Task: estimate the r²SCAN result for Mg5Ag [P4/mmm, tetragonal].
Answer: d_NN(Mg–Ag) 2.85 Å and NN Mg–Mg separation 3.10 Å

Q: What does r²SCAN give for TaRuIrZn [F-43m, cubic]?
A: The solar-weighted absorptance of an optically thick sample is 47 %, the visible light transmission (VLT) through a 10 nm film is 17 % and the average interband ε₂ between 800 and 2500 nm is 21.